ωB97M-V//ωB97X-D3(BJ) predicts that the gas-phase dissociation AsH2Et → AsHEt + H (remark: not checked against measurements) has a bond dissociation energy at 0 K of 3.09 eV.

ωB97X-D3(BJ) gives the transition state of the gas-phase abstraction Ni(acac)2 + OH → Ni(CH3C(O)CHC(CH2)O)(acac) + H2O (quartet path; acac: acetylacetonate) a C-H distance (breaking bond) of 1.29 Å, a C-H Mayer bond order (breaking bond) of 0.60, a O-H distance (forming bond) of 1.39 Å and a O-H Mayer bond order (forming bond) of 0.32.

r2SCAN+rVV10 gives a surface Hf atom (bonded to 6 O, and to F of the adsorbate; 1.1 Å below the adsorbate-free surface's top heavy atom) beside intact adsorbed hexafluoroacetylacetone (enol) on bare m-HfO2(-111) surface (coverage 0.76 per nm²) (remark: at best metastable, as a reacted form is lower) a shortest bond length Hf-O of 2.01 Å, a longest bond length Hf-O of 2.27 Å and a bond length Hf-F (to the adsorbate) of 2.71 Å.

r2SCAN + Boltzmann transport with electron-phonon scattering gives orthorhombic rhodium silicide (#62) (axes b < a < c) (remark: this method missed its lab check on Hall coefficients for a constant mean free path; so anisotropic that a polycrystal's value can lie far from the mean) an ordinary weak-field Hall coefficient at 295 K (negative if electron-like) (field along a) of -0.748 ×10⁻¹⁰ m³/C, an ordinary weak-field Hall coefficient at 295 K (negative if electron-like) (field along b) of 6.62 ×10⁻¹⁰ m³/C, an ordinary weak-field Hall coefficient at 295 K (negative if electron-like) (field along c) of 5.31 ×10⁻¹⁰ m³/C, an ordinary weak-field Hall coefficient at 295 K (negative if electron-like) (averaged over directions) of 3.73 ×10⁻¹⁰ m³/C and a phonon-limited Hall mobility at 295 K (from the means over directions) of 7.5 cm²/(V s).

ωB97X-D3(BJ) gives the formation of ScCl2 and SiCl4 from ScCl3 and SiCl3 via gas-phase abstraction a reaction entropy at 298 K and 1 bar of -30.5 J/(mol K) and a zero-point contribution to the reaction enthalpy of 1.7 kJ/mol.

r2SCAN+rVV10 gives H2O adsorbed on a full inhibitor layer of ethanol (bound by EtOH → C2H5O* + ½ H2; 5.7 per nm²) on bare (0001) face of ruthenium (1.57 nm² cell) (remark: this method missed its lab check on layers' densities and losses; includes a rearrangement of the surface) a molecular adsorption energy (negative if bound) of -0.56 eV.

r2SCAN+rVV10 on rescaled PBEsol geometries gives the [010] step on the (100) surface of cubic titanium mononitride (#225) (unreconstructed, one layer high, from the vicinal (201) surface with terraces 4.2 Å wide) (remark: rough, as it depends on the slab's thickness; such dipoles came out smaller than the few measured ones) a step dipole moment per period (positive if it lowers the work function) of -0.035 D.

r2SCAN+rVV10 gives a full inhibitor layer of butylamine (bound by BuNH2 → C4H10N* + ½ H2) on bare W(110) (1.48 nm² cell, 6.1 molecules per nm²) (remark: this form may be reached only by further steps) a mean length of the N-W bonds to the surface of 2.20 Å, a mean Bader charge of a molecule's largest adsorbed fragment of -0.59 e and a change in the cell's dipole moment from the uninhibited surface (positive if its positive end points outward) of 1.90 e Å.

DD-RSH-CAM predicts that In(Nb) in B-niobia (remark: a further charge may be stable) has a highest stable charge of 0.00 e and a lowest stable charge of -2 e.

LAK on r2SCAN geometries gives a Ga atom (bonded to 5 O; 3.93 Å from the defect) at an O vacancy holding one H (charge -1; as H on metal; the missing O was bonded to 3 Ga; nearest metals Ga at 1.8 Å, Ga at 1.9 Å, Ga at 2.4 Å, Ga at 3.3 Å and Ga at 3.6 Å) in Ga2O3 in the amorphous phase (remark: such values missed their lab check; a learned potential made the glass; metals trap two of the electrons, and in HSE06 such forms are almost never as stable as charge +1) a quadrupole coupling C_Q of ⁷¹Ga of -13.2 MHz.

DFT (PBEsol) gives the band of the antisymmetric N-H stretch of NH2 bonded to Si (one mode per cell) at the reacting site after the step Mo(CO)6 → Mo(CO)5* + CO on β-Si3N4(0001) with 6.0 NH2/nm² and 6.0 NH/nm² (1.5 nm² cell) (remark: the product may have lower forms) a mean length of the stretching bonds of 1.023 Å.

rev-vdW-DF2 predicts that CH3I* on Al/Ni-terminated NiAl(110) has a zero-point energy change on adsorption of 0.01 eV, a net Bader charge on the adsorbate of 0.06 e, a work function change on adsorption (one adsorbate per 0.94 nm²) of -0.81 eV and a highest harmonic wavenumber of the adsorbate of 3107 cm-1.